crystal; case; functional; remark; result
Si(100)-(2×1) with Cl-saturated dimers (1 Cl on each dimer Si); one impact of a neutral 50 eV Ar atom, incident at 55° from the normal, on a line that passes 0.91 Å from Cl 1.9 Å above the top and 1.65 Å from Si 1.2 Å below the top, slab at 0 K, depths below the host's highest atom, negative above it; r2SCAN molecular dynamics; one trajectory, not a mean; "kinetic energy of the slab (at 25.9 fs) 0.01 eV; kinetic energy of the slab (at 30.2 fs) 0.18 eV; kinetic energy of the slab (at 37 fs) 7.00 eV; kinetic energy of the slab (at 70.9 fs) 17.28 eV; kinetic energy of the slab (at 131.6 fs) 15.99 eV; kinetic energy of the slab (at 210.2 fs) 15.22 eV"
fluorinated (-111) surface of monoclinic HfO2 with 18.3 fluorine atoms per square nanometer; one impact of a neutral 25 eV Kr atom, target at 0 K, bombarded at normal incidence, line of incidence 1.14 Å from F (1.0 Å above the surface) and 1.30 Å from Hf (0.5 Å deep), depth zero at the highest host atom, negative on the vacuum side; r2SCAN molecular dynamics; "the total energy wasn't well conserved; one trajectory, not a mean"; kinetic energy of the slab (at 295.8 fs) 8.16 eV
rearranged form of bare β-Si3N4(0001); one impact of a neutral 25 eV Ne atom, incident along the normal, on a line that passes 1.78 Å from N 0.8 Å below the top and 0.46 Å from Si 1.9 Å below the top, slab at 0 K, depths below the host's highest atom, negative above it; r2SCAN molecular dynamics; one trajectory, not a mean; "kinetic energy of the slab (at 115.8 fs) 7.12 eV; kinetic energy of the slab (at 157 fs) 5.44 eV"
(2×1)-reconstructed Si0.5Ge0.5(100) surface with every dimer atom capped by a single Cl; one impact of a neutral 35 eV Ar atom, 0° incidence, targeted 0.1 Å from the highest atom, which is Cl, passing 0.10 Å from Cl 2.0 Å over the top and 0.75 Å from Ge level with the top, 0 K slab, z positive into the surface from the host's highest atom; r2SCAN molecular dynamics; one trajectory, not a mean; "kinetic energy of the slab (at 1 fs) 0.00 eV; kinetic energy of the slab (at 6 fs) 0.00 eV; kinetic energy of the slab (at 11 fs) 0.01 eV; kinetic energy of the slab (at 16.2 fs) 0.43 eV; kinetic energy of the slab (at 21.4 fs) 6.49 eV; kinetic energy of the slab (at 25.9 fs) 17.60 eV"
amorphous SiO2 with 4.1 Si-CH3 per nm²; one impact of a neutral 25 eV Kr atom, incident along the normal, on a line that passes 0.98 Å from H 1.2 Å above the top and 1.54 Å from H 1.4 Å above the top, slab at 0 K, depths below the host's highest atom, negative above it; r2SCAN molecular dynamics; "the total energy wasn't well conserved; one trajectory, not a mean; a learned potential made the glass"; "kinetic energy of the slab (at 50.8 fs) 6.49 eV; kinetic energy of the slab (at 64.5 fs) 6.26 eV; kinetic energy of the slab (at 174.6 fs) 8.78 eV; kinetic energy of the slab (at 349.4 fs) 7.44 eV; kinetic energy of the slab (at 489.4 fs) 5.68 eV; kinetic energy of the slab (at 668.7 fs) 4.50 eV"
bare W(100); one impact of a neutral 25 eV He atom, incident along the normal, on a line that passes 1.86 Å from W at the top and 1.91 Å from W at the top, slab at 0 K, depths below the host's highest atom, negative above it; r2SCAN molecular dynamics; one trajectory, not a mean; "kinetic energy of the slab (at 0.4 fs) 0.00 eV; kinetic energy of the slab (at 2.3 fs) 0.00 eV; kinetic energy of the slab (at 4.1 fs) 0.00 eV; kinetic energy of the slab (at 6 fs) 0.00 eV; kinetic energy of the slab (at 8 fs) 0.00 eV; kinetic energy of the slab (at 10 fs) 0.01 eV"
GaN(0001) with three Cl for every four top Ga atoms; one impact of a neutral 50 eV Ar atom, θ_i = 0°, impact parameters 1.65 Å to Cl (1.8 Å above the top) and 1.91 Å to Cl (1.8 Å above the top), T = 0 K, depth zero at the host's topmost atom and positive inward; r2SCAN molecular dynamics; "the total energy wasn't well conserved; one trajectory, not a mean"; "kinetic energy of the slab (at 0.8 fs) 0.00 eV; kinetic energy of the slab (at 5 fs) 0.00 eV; kinetic energy of the slab (at 9.2 fs) 0.00 eV; kinetic energy of the slab (at 13.5 fs) 0.11 eV; kinetic energy of the slab (at 18 fs) 1.14 eV; kinetic energy of the slab (at 22.9 fs) 4.88 eV"
O/Mo(110) (2×1), θ = 0.5 ML, threefold-hollow adsorption; one impact of a neutral 25 eV Xe atom, incident along the normal, on a line that passes 0.97 Å from Mo 0.1 Å below the top and 1.70 Å from Mo at the top, slab at 0 K, depths below the host's highest atom, negative above it; r2SCAN molecular dynamics; one trajectory, not a mean; "kinetic energy of the slab (at 1.3 fs) 0.00 eV; kinetic energy of the slab (at 11.6 fs) 0.00 eV; kinetic energy of the slab (at 22.3 fs) 0.00 eV; kinetic energy of the slab (at 33.1 fs) 0.04 eV; kinetic energy of the slab (at 44.3 fs) 0.33 eV; kinetic energy of the slab (at 52.2 fs) 2.96 eV"
isolated graphene monolayer; one impact of a neutral 25 eV Ar atom, incident at 90° to the surface plane, undeflected path 0.76 Å from one C and 0.86 Å from a second, both in the topmost layer, target temperature 0 K, depth increasing inward from the highest host atom; r2SCAN molecular dynamics; one trajectory, not a mean; "kinetic energy of the slab (at 74.2 fs) 12.76 eV; kinetic energy of the slab (at 99.3 fs) 11.83 eV; kinetic energy of the slab (at 140.9 fs) 13.51 eV"
OH-terminated α-Al2O3(0001) with 15.3 bridging OH per nm²; one impact of a neutral 25 eV Ar atom, normal impact, aimed 0.1 Å from the top Al atom, perpendicular distances of the path 1.63 Å to H 0.8 Å above the top and 1.67 Å to H 0.8 Å above the top, slab temperature 0 K, depth zero at the host's highest atom, positive into the slab, negative above; r2SCAN molecular dynamics; "the total energy wasn't well conserved; one trajectory, not a mean"; kinetic energy of the slab (at 181.5 fs) 7.07 eV